Calculated properties

r²SCAN gives Sn<sub>7</sub>Ir<sub>5</sub> in I4mm a ΔE<sub>f</sub> of -0.27 eV per atom. r²SCAN predicts that AlReFe<sub>2</sub> in P4/mmm has a ΔE<sub>f</sub> of -0.14 eV per atom. r2SCAN+rVV10 predicts that Bi<sub>2</sub>Ca<sub>5</sub>Te<sub>2</sub>S<sub>6</sub> in P-3m1 has a ΔE<sub>f</sub> of -1.75 eV per atom. r²SCAN predicts that Sc<sub>2</sub>S<sub>3</sub> in C2/m has a ΔE<sub>f</sub> of -2.19 eV per atom. As measured, Sc2S3 (Fddd) has a formation enthalpy of -1171.5 kJ/mol, or -2.4284 eV/atom (298 K).